{"compound": "Li2CeCu2S4", "space_group": "C2/m", "method": "HSE06", "theoretical bandgap [eV]": 1.4}
{"compound": "Sr3AsP", "space_group": "C2/c", "method": "r2SCAN+rVV10", "DOS effective mass md* of the conduction band [mₑ]": 0.27, "conduction band effective density of states Nc at 300 K [per cm³]": 3.5e+18, "energy difference between the first and second conduction bands [eV]": 0.70, "hole eff. mass [mₑ]": 1.5, "effective hole mass for density of states calculations [mₑ]": 1.7, "valence band effective density of states Nv at 300 K [per cm³]": 5.6e+19}